RuFeP$_4$ (P2/m), (110) surface plane, 9.7 Å thick film by HSE06 hybrid DFT → theoretical smallest valence-to-conduction band gap at the same k-point 0.292 eV
Rb2AgNbS4, (010) film, about 14 Å thick, with Te for the outermost S by HISS+SOC → theoretical smallest valence-to-conduction band gap at the same k-point 2.147 eV